{"compound": "Zn3Cd2Te5", "space_group": "I-4m2", "system": "I_Te center (site 2 of 3), 20% I", "method": "LAK", "remark": "doubtful", "net μ_spin per cell [μ_B]": 0.952}
{"compound": "CsK3Br4", "space_group": "Im-3m", "system": "Te substituting for Br, 1 in 16", "method": "RPBE", "net μ_spin per cell [μ_B]": 0.994, "maximum atom-resolved spin moment [μ_B]": 0.422}
{"compound": "LiC", "space_group": "Immm", "system": "Al_C center, 1 in 16", "method": "PW91", "net μ_spin per cell [μ_B]": 0.995, "maximum atom-resolved spin moment [μ_B]": 0.124}
{"compound": "willemite-II Si3N4", "space_group": "I-43d", "system": "O substituting for N, 6.25% O", "method": "mBJ", "remark": "doubtful", "net μ_spin per cell [μ_B]": 0.245, "maximum atom-resolved spin moment [μ_B]": 0.016}
{"compound": "alpha-cristobalite SiO2", "space_group": "P41212", "system": "Ga substituting for Si, 1 in 8", "method": "LDA", "remark": "doubtful", "net μ_spin per cell [μ_B]": 0.998}
{"compound": "AgK2As", "space_group": "Cmcm", "system": "Sn_As center, 12.5% Sn", "method": "GGA-PBE", "net μ_spin per cell [μ_B]": 1, "maximum atom-resolved spin moment [μ_B]": 0.148}
{"compound": "Mg2SnSe3", "space_group": "Immm", "system": "Bi substituting for Sn, 1 in 5", "method": "r²SCAN", "remark": "doubtful", "net μ_spin per cell [μ_B]": 0.434, "maximum atom-resolved spin moment [μ_B]": 0.112}
{"compound": "dilithium metasilicate", "space_group": "Cmc21", "system": "neutral Vac_Si center, 36-atom cell", "method": "PBEsol+D3(BJ)", "net μ_spin per cell [μ_B]": 2, "maximum atom-resolved spin moment [μ_B]": 0.856}